Simulation summary

We ran B3LYP-D4/C-PCM with 12 explicit outer waters on [Zn(NH₃)₂(OH)(H₂O)₂]⁺(aq) (trigonal bipyramidal, S = 0) and found that its ⟨r(Zn–NH₃)⟩ is 2.069 Å, its mean Zn–O(hydroxido) bond length is 1.977 Å, its average Zn–O distance to the coordinated water molecules is 2.245 Å, its total number of HBs donated to the outer solvating waters is 7 and its number of HOH···solute hydrogen bonds from the outer waters is 2.